DFT results

formula  symmetry  system  method  remark  result
bare monoclinic WO3(001)  -  etch step Cl2(g) → Cl (on 1 O) + Cl (on 1 W) (Cl2 breaking its Cl-Cl bond), 1.08 nm² cell  r²SCAN+rVV10  -  q_TS(W) of the reacting atom (Bader) 3.13 e; q_TS(O) of the reacting atom (Bader) -0.78 e
rutile GeO2  P42/mnm  Al on Ge's site next to As on Ge's site, charge 0  r²SCAN  such values missed their lab check  mean initial-state O 1s binding energy shift of 2 atoms at 1.2 Å from the defect centre, relative to the pristine crystal 0.03 eV; initial-state O 1s core-level binding energy shift relative to the pristine crystal, averaged over 2 atoms at 2.4 Å from the defect center (lower value of 2 inequivalent site types at that distance) -0.49 eV; initial-state O 1s core-level binding energy shift relative to the pristine crystal, averaged over 2 atoms at 2.4 Å from the defect center (higher value of 2 inequivalent site types at that distance) 0.42 eV; initial-state O 1s core-level binding energy shift relative to the pristine crystal, averaged over 2 atoms at 3.1 Å from the defect center (lower value of 2 inequivalent site types at that distance) -0.66 eV; initial-state O 1s core-level binding energy shift relative to the pristine crystal, averaged over 2 atoms at 3.1 Å from the defect center (higher value of 2 inequivalent site types at that distance) 0.52 eV; mean initial-state O 1s binding energy shift of 2 atoms at 3.6 Å from the defect centre, relative to the pristine crystal -0.01 eV
amorphous InGaZnO4  -  In atom (bonded to 5 O; 3.48 Å from the defect) at interstitial H (charge -1; as a hydroxyl; nearest metals Ga at 2.6 Å, Ga at 2.7 Å, In at 2.9 Å, Ga at 3.0 Å and Ga at 3.4 Å)  LAK on r²SCAN geometries  such values missed their lab check, which had only other elements; a learned potential made the glass; metals trap two of the electrons, and in HSE06 such forms are almost never as stable as charge +1; includes a lasting rearrangement of the glass  ¹¹⁵In NMR quadrupolar coupling parameter C_Q -141 MHz
H-terminated 4H-SiC(000-1) (one H per top C atom) after adsorption of 2.0 HCl per nm²  -  removal of one surface atom as SiCl(g), cell area 0.98 nm²  r²SCAN+rVV10  not checked against measurements; a rebuilt layer, which a real surface needn't reach; an upper bound; on the hexagonally stacked one of this polytype's two terraces  removal energy at the easiest site found, with any ligands taken from the surface 8.83 eV